GGA-PBEsol gives the (221) face of VCr (space group #221) (without spin polarization) a surface energy σ of 3.51 J m⁻².
r²SCAN gives the (110) face of UNi8 (space group #139) (without spin polarization) a surface energy σ of 2.23 J m⁻².
r²SCAN predicts that the (211) surface of LiTb2Pd5 (space group I4/mmm) has a surface energy σ of 1.48 J m⁻².
RPBE gives the (100) surface of Y2Ni5Cu5 (space group Pmmm) (no spin) a surface energy σ of 1.45 J m⁻².